| Crystal | Space group | System | Method | Surface energy [J/m²] |
|---|---|---|---|---|
| Cs4Te3S3 | P1 | (01-1) surface | r2SCAN | 0.17 |
| TaCr₂ | Fd3̄m | (111) facet, no spin | LDA | 3.82 |